Simulation summary

Within MACE-MPA-0 (machine-learned potential), CsSnI2Br perovskite in P4/mmm is found to have a transverse speed of sound in a polycrystal of 1.409 km/s and an elastic Debye temperature of 130.1 K.
Pb4 S2 Se3 Zn1 in I-4m2, tetragonal was studied in SevenNet-l3i5 (machine-learned potential), where its lowest optical phonon at the zone centre (negative if imaginary) equals -30.88 cm⁻¹.
Within DD-r2SCANH, AgCNO in Pnnm is found to have a calculated smallest direct gap of 4.870 eV and a median energy of the optical transitions of 11.07 eV.
Within r2SCAN, magnesium germanide in P4/nmm, tetragonal is found to have a density of states within about 0.2 eV of the Fermi level of 0.254 states/eV per atom and an energy relative to the Fm-3m structure of 128.3 meV/atom.